DFT results

At the rSCAN level, TiSiC2 in R3m, no. 160 shows an effective mass of electrons of 0.72 m₀.